crystal	system	functional	remark	energy relative to the bulk rutile (P42/mnm) phase and free HF and H2O at 0 K [meV per cation]	E_rel of the parent bulk (ref. bulk rutile, P42/mnm) [meV per cation]
freestanding (001)-oriented brookite (Pbca) TiO2 film 6 cation layers thick	indexed on a 9.2 × 5.4 × 5.1 Å cell, with 2 × (O replaced by 2 F) on each face per 50 Å² cell	one-shot HSE06 on r2SCAN+rVV10 orbitals and geometries	not checked against measurements; these methods wrongly put other TiO2 phases below rutile	-76.8	-42.7